Computed values

PBEsol predicts that the band of the antisymmetric N-H stretch of NH2 bonded to Si (one mode per cell) at the reacting site before the step N-MoF5* + NH3 → N-MoF4(NH2)* + HF (earlier: MoF6 binds at N-H and loses F as HF; one surface proton had also moved) on β-Si3N4(0001) with 6.0 NH2 and 6.0 NH per nm² (1.5 nm² cell) (remark: not checked against measurements; rough, from few k-points) has an integrated IR absorption intensity per cell, summed over both in-plane polarisations of 64 km/mol.
r2SCAN+rVV10 gives the band of the twist of GeH2 bonded to two Si (mixed with the wag of GeH2 bonded to two Si; one mode per cell) at the reacting site before the step Cl* + H* → HCl(g) (with one atom from each of two neighbouring top atoms that aren't dimerised (GeH-Cl and GeH-H); each site atom also has an outer H) on otherwise H-passivated Si(001)-(2×1) surface (2.4 nm² cell) (remark: not checked against measurements; this method's intensities are noisy on Si and Ge, and weak ones by twofold or more) a per-cell infrared absorption intensity for light polarized normal to the surface of 0.0 km/mol.
PBEsol gives the band of the O-H stretch of OH bonded to Hf (one mode per cell) at the reacting site after the step Hf-O-H* + ZrCl4 → Hf-O-ZrCl3* + HCl (earlier: HfCl4 binds at O-H and loses Cl as HCl, then H2O replaces the grafted group's Cl with OH, releasing HCl (three times)) on (101)-oriented alpha-cristobalite SiO2 with 4.9 Q3 Si-OH surface sites per nm² (1.6 nm² cell) (remark: not checked against measurements; the product may have lower forms) a per-cell infrared absorption intensity for light polarized normal to the surface of 35 km/mol.
PBEsol predicts that the band of the bend of OH bonded to two Al (the 3rd highest in wavenumber of 3 such; one mode per cell) at the reacting site before the step O-H* + SiMe2(NMe2)2 → O-SiMe2(NMe2)* + HNMe2 on hydroxyl-covered (0001) face of alpha-Al2O3 with 15.3 bridged OH groups/nm² (1.4 nm² cell) (remark: not checked against measurements; less sure, as it couples to atoms that were held; rough, from few k-points) has an integrated IR absorption intensity per cell, summed over both in-plane polarisations of 630 km/mol.